First-principles data

crystal & space group & case & theory & remark & specific surface energy [J/m^2] \\
\hline
(130)-oriented Cs$_2$Ge$_2$Te$_5$ surface & C2/c, No. 15 & - & r2SCAN+rVV10 & - & 0.21 \\
(10-1)-oriented Bi$_2$O(SeO$_4$)$_2$ surface & C2/m, No. 12 & - & r²SCAN & - & 0.31 \\
(130)-oriented SrPb$_4$Te$_5$ surface & I4/m, No. 87 & - & r2SCAN+rVV10 & - & 0.34 \\
(11-23)-oriented Ca$_2$MgPd$_3$ surface & R-3m, No. 166 & - & r²SCAN & - & 0.98 \\
SrYBi3Nb2O11Te & P21 & (001) surface & r²SCAN & - & 0.49 \\
Sr5Cu2O8 & I4/mmm & (112) surface & r2SCAN+U & - & 1.05 \\
(150)-oriented HgZn$_2$Be$_7$Te$_{10}$ surface & C2, No. 5 & - & r2SCAN+rVV10 & - & 0.48 \\
(110)-oriented antiperovskite Sc$_3$InB surface & - & - & r²SCAN & - & 1.59 \\
(11-20)-oriented NaGa$_3$N$_3$H surface & P3m1, No. 156 & - & r²SCAN & - & 1.61 \\
(105)-oriented Hf$_3$BN$_2$ surface & Immm, No. 71 & - & r²SCAN & - & 1.95 \\
(110)-oriented HfTi$_3$O$_8$ surface & Cm, No. 8 & - & r2SCAN+rVV10 & - & 0.96 \\
(010)-oriented AlCr(BO$_3$)$_2$ surface & C2/m, No. 12 & - & r²SCAN & - & 1.27 \\
(100)-oriented silver metaniobate surface & Pbcm, No. 57 & - & r²SCAN & - & 0.80 \\
(310)-oriented Tl$_2$CdSiTe$_4$ surface & I-42m, No. 121 & - & r²SCAN & - & 0.23 \\
(011)-oriented Mo$_2$Ir$_3$B$_5$ surface & Imm2, No. 44 & - & r²SCAN & - & 3.23 \\
(112)-oriented monoclinic lanthanum nickel manganese oxide surface & - & - & r2SCAN+U & - & 1.36 \\
(111)-oriented AlSn$_6$O$_8$ surface & F-43m, No. 216 & - & r²SCAN & - & 0.52 \\
(110)-oriented Rh$_4$Zn$_3$Al surface & Im-3m, No. 229 & - & PBEsol & - & 2.08 \\
(201)-oriented Li$_{16}$Cu$_3$Ag$_4$AuSb$_8$ surface & P-4m2, No. 115 & - & r2SCAN+rVV10 & - & 0.65 \\
(10-10)-oriented MoIr surface & P-6m2, No. 187 & - & r²SCAN & - & 2.87 \\
(001)-oriented LiIn$_4$P$_3$TeS surface & Imm2, No. 44 & - & r2SCAN+rVV10 & - & 0.49 \\
(010)-oriented Pt$_2$SnO$_6$ surface & P2$_1$/c, No. 14 & - & r²SCAN & - & 1.85 \\
(01-1)-oriented MnTiSiO$_5$ surface & P-1, No. 2 & - & r2SCAN+U & - & 1.07 \\
(210)-oriented FeSi-type PdGa surface & - & - & r²SCAN & - & 1.26 \\
(112)-oriented Tc$_5$Si$_3$ surface & I4/mcm, No. 140 & - & PBEsol & - & 2.47 \\
Ti3Ru3As2P & P-62m & (20-21) surface & r2SCAN+rVV10 & - & 1.86 \\
(100)-oriented ZnBeS$_2$ surface & P-4m2, No. 115 & - & r2SCAN+rVV10 & - & 0.75 \\
(100)-oriented cesium orthotitanate surface & P-1, No. 2 & - & r²SCAN & - & 0.28 \\
Li2Sr3Ge3 & Cmcm & (021) surface & r2SCAN+rVV10 & perhaps lowered by a distortion & 0.79 \\
(1-10)-oriented LiAlGe$_6$ surface & P-1, No. 2 & - & r2SCAN+rVV10 & may be polar & 1.10 \\
(01-11)-oriented Cs$_2$PbF$_6$ surface & P-3m1, No. 164 & - & r²SCAN & - & 0.17 \\
(101)-oriented DyScSe$_3$ surface & Pnma, No. 62 & - & r2SCAN+rVV10 & - & 0.80 \\